Calculated properties

Q: What does r²SCAN give for a C dangling bond (backed by three Si, a C adatom on the hollow site) near the interface of SiO2 on the polar faces of 4H-SiC (model 3) (0.5 Å into the amorphous SiO2 from interface 1, the Si face, (0001), of 4H-SiC against SiO2, total charge 0, reaction: C• + H2 → C-H + H) (remark: one path at one site in one model; the reactants have a lower arrangement; the same calculation in HSE06 missed its lab check)?
A: The IS energy referenced to the separated reactants, neutral dangling bond and gas-phase H$_2$ is 0.36 eV.